First-principles data

formula & case & theory & remark & ΔE_seg(L6→L1, the top layer), negative for favourable segregation [eV] & ΔE_seg(L6→L2), negative for favourable segregation [eV] & segregation energy, 6th atomic layer → 3rd atomic layer (negative = favourable) [eV] & segregation energy from layer 6 to layer 4, negative if favorable [eV] \\
\hline
bare AlAs(110) & neutral In atom on Al's site, 1.36 nm² supercell & ωB97M-V//r²SCAN+rVV10 & r2SCAN+rVV10 missed its lab check & -0.31 & -0.03 & -0.03 & 0.00 \\